Calculated properties

We ran ωB97M-V//ωB97X-D3(BJ) on the gas-phase ion-pair formation e⁻ + HfPh(OMe)3 → HfPh(OMe)2⁺ (rearranged) + OCH3⁻ + e⁻ (remark: not checked against measurements) and found that its 0 K thermochemical threshold energy is 9.50 eV. When the gas-phase ion-pair formation e⁻ + ZrCpBr → ZrBr⁺ + Cp⁻ + e⁻ is calculated with CCSD(T)//ωB97X-D3(BJ) (remark: not checked against measurements), the 0 K thermochemical threshold energy is 9.87 eV. When the gas-phase dissociative electron attachment e⁻ + TeCl(OMe) → TeCl + OCH3⁻ is calculated with B2GP-PLYP-D3(BJ)//ωB97X-D3(BJ) (remark: not checked against measurements), the 0 K thermochemical threshold energy is 0.73 eV. We ran r2SCAN-D4//ωB97X-D3(BJ) on dissociative electron capture by gaseous CH3Br to give CH2Br⁻ and atomic hydrogen (remark: not checked against measurements) and found that its 0 K thermochemical threshold energy is 3.34 eV. We ran r2SCAN-D4//ωB97X-D3(BJ) on the gas-phase ion-pair formation e⁻ + Rh(hfac)(CO) → Rh(CO)⁺ + hfac⁻ + e⁻ (hfac: hexafluoroacetylacetonato) (remark: not checked against measurements) and found that its 0 K thermochemical threshold energy is 7.85 eV. We ran B2GP-PLYP-D3(BJ)//ωB97X-D3(BJ) on the gas-phase dissociative electron attachment e⁻ + MgCl(NHtBu) → MgCl + NHtBu⁻ (remark: not checked against measurements) and found that its 0 K thermochemical threshold energy is 2.55 eV. When the gas-phase dissociative electron attachment e⁻ + tBuCOOH → CH3C(CH2)(CH3)C(O)OH + H⁻ (parent molecule: pivalic acid) is calculated with B2GP-PLYP-D3(BJ)//ωB97X-D3(BJ) (remark: not checked against measurements), the 0 K thermochemical threshold energy is 3.75 eV. When the gas-phase ion-pair formation e⁻ + B(vinyl)Cl2 → B(vinyl)Cl⁺ + Cl⁻ + e⁻ is calculated with PBE0-D3(BJ)//ωB97X-D3(BJ) (remark: not checked against measurements), the 0 K thermochemical threshold energy is 8.36 eV. We ran PBE0-D3(BJ)//ωB97X-D3(BJ) on the gas-phase dissociative ionization e⁻ + CH2CHO → C2H3 + O⁺ + 2 e⁻ (parent molecule: vinoxy radical) (remark: not checked against measurements) and found that its 0 K thermochemical threshold energy is 19.33 eV. When the gas-phase ion-pair formation e⁻ + Zn(OH)(acac) → Zn(acac)⁺ + OH⁻ + e⁻ (acac: acetylacetonato) is calculated with ωB97M-V//ωB97X-D3(BJ) (remark: not checked against measurements), the 0 K thermochemical threshold energy is 9.27 eV. We ran ωB97M-V//ωB97X-D3(BJ) on the gas-phase dipolar dissociation e⁻ + Rh(CO)2 → Rh(CO)⁻ + CO⁺ + e⁻ (remark: not checked against measurements; unsure, as CCSD(T) disagrees) and found that its 0 K thermochemical threshold energy is 14.60 eV. We ran ωB97M-V//ωB97X-D3(BJ) on the gas-phase dissociative ionization e⁻ + SbH2(SH) → SbH(SH) + H⁺ + 2 e⁻ (remark: not checked against measurements) and found that its 0 K thermochemical threshold energy is 16.10 eV. When the process SnOF(g) + e⁻ → SnO(g) + F⁺(g) + 2e⁻ is calculated with ωB97M-V//ωB97X-D3(BJ) (remark: not checked against measurements; unsure, as CCSD(T) disagrees), the 0 K thermochemical threshold energy is 20.55 eV. When the gas-phase dissociative ionization e⁻ + PCl2(NHMe) → PCl2 + NHMe⁺ (rearranged) + 2 e⁻ is calculated with CCSD(T)//ωB97X-D3(BJ) (remark: not checked against measurements), the 0 K thermochemical threshold energy is 9.30 eV. We ran ωB97M-V//ωB97X-D3(BJ) on the gas-phase dissociative electron attachment e⁻ + ZnMe(Me-amd) → ZnMe⁻ + Me-amd (Me-amd: N,N'-dimethylacetamidinato) (remark: not checked against measurements) and found that its 0 K thermochemical threshold energy is 2.85 eV. When the gas-phase dissociative electron attachment e⁻ + InMe(Me-amd) → InMe + Me-amd⁻ (Me-amd: N,N'-dimethylacetamidinato) is calculated with ωB97M-V//ωB97X-D3(BJ) (remark: not checked against measurements), the 0 K thermochemical threshold energy is 0.25 eV. When the gas-phase dissociative ionization e⁻ + RhCp(PH3) → RhCp + PH3⁺ + 2 e⁻ is calculated with ωB97M-V//ωB97X-D3(BJ) (remark: not checked against measurements; a ground state's spin is unsure), the 0 K thermochemical threshold energy is 11.24 eV. We ran B2GP-PLYP-D3(BJ)//ωB97X-D3(BJ) on the process e⁻ + C2F3I → CFI + CF2⁻ (dissociative attachment, gas phase) (parent molecule: trifluoroiodoethylene) (remark: not checked against measurements) and found that its 0 K thermochemical threshold energy is 3.60 eV. We ran CCSD(T)//ωB97X-D3(BJ) on dissociative electron capture by gaseous CoF(CO) to give Co(CO)⁻ and atomic fluorine (remark: not checked against measurements) and found that its 0 K thermochemical threshold energy is 4.60 eV. When the gas-phase ion-pair dissociation e⁻ + RhClBr → RhCl⁺ + Br⁻ + e⁻ is calculated with B2GP-PLYP-D3(BJ)//ωB97X-D3(BJ) (remark: not checked against measurements), the 0 K thermochemical threshold energy is 8.30 eV. When the gas-phase EI fragmentation pathway ZrCl3(OAc) + e⁻ → [ZrCl3]⁺ + OAc + 2e⁻ is calculated with PBE0-D3(BJ)//ωB97X-D3(BJ) (remark: not checked against measurements), the 0 K thermochemical threshold energy is 12.92 eV. When the electron-impact fragmentation of C2H5F gas into a rearranged CH2FCH2⁺ cation and the atomic anion H⁻ (parent molecule: fluoroethane) is calculated with ωB97M-V//ωB97X-D3(BJ) (remark: not checked against measurements), the 0 K thermochemical threshold energy is 11.18 eV. When H-atom loss on electron ionization of gaseous SiH3I (products: SiH2I⁺ + H + 2 e⁻) is calculated with CCSD(T)//ωB97X-D3(BJ) (remark: not checked against measurements), the 0 K thermochemical threshold energy is 11.42 eV. When the gas-phase EI fragmentation of GeH2(NH3) giving [GeH2]⁺ (a loose complex of fragments) + NH3 + 2e⁻ is calculated with B2GP-PLYP-D3(BJ)//ωB97X-D3(BJ) (remark: not checked against measurements), the 0 K thermochemical threshold energy is 9.66 eV.